Co3Al4 [R-3m], (0001) surface, 6.4 Å film
functional: DFT-LDA
electron work function: 4.34 eV

La2SbSe [R-3m]
functional: HSE
calculated band gap: 0.00 eV

In6Al2P5Sb3 [#6], Ga substituting for In (Ga_In) (site 5 of 6), substituted fraction x = 1/12
functional: PBEsol0
calculated widest gap in the density of states around EF: 0.860 eV
calculated gap between the highest occupied and lowest unoccupied levels: 0.860 eV

SrMg2Rh [Cmcm]
functional: GGA-PBEsol
incompressibility: 42 GPa